Crystal & Space group & System & Method & Remark & Bulk modulus K [GPa] \\
\hline
MgMn2SSe2 & Imm2 & on the lattice of MgZn2SSe2 & hybrid DFT (HSE06) & - & 76 \\
Nb2CoAl3 & R-3m & - & DFT-PBEsol & - & 171 \\
ordered Ga0.6Al0.4P0.4Sb0.6 & I-4m2 & - & MACE-MPA-0 (machine-learned potential) & - & 61 \\
SrIn2S4 & I422 & - & PET-MAD-S 1.6 (machine-learned potential) & - & 35 \\
IrMn8 & I4/mmm & - & DFT-PBEsol & not the ground state; doubtful & 319 \\
Pb2WTiO6 & C2/m & - & hybrid DFT (HSE06) & - & 200 \\
CoPt & Amm2 & - & EAM (force field) & - & 225 \\
YSc2GaC & P4/mmm & - & MACE-MPA-0 (machine-learned potential) & - & 93 \\